Simulation summary

At the HSE06 on r²SCAN geometries level, a Ga atom (bonded to 4 O at 1.82 to 1.86 Å) in low-density amorphous structure of InGaZnO4 at 4.75 grams per cubic centimetre (pristine structure from quench run 7) (remark: such values missed their lab check; a learned potential made the glass; the sign means little, as η is near 1) shows a ⁷¹Ga quadrupolar coupling constant C_Q of -10.7 MHz.